LDA predicts that Ag2B2SSe3 (P1) (ordered, space group P1, 42% unlike pairs) (remark: doubtful: it includes the strain energy of another functional's geometry) has an energy relative to the C2 order with 50% unlike pairs of 2.557 meV/atom.

ωB97X predicts that Hg2Ge2PAs3 (Pc) (remark: doubtful: it includes the strain energy of another functional's geometry) has an energy relative to the C2 order with 50% unlike pairs of 1.037 meV/atom.

HSE06 predicts that Cu2B2S3Se (Pc) has an energy relative to the C2 order with 50% unlike pairs of 3.255 meV/atom.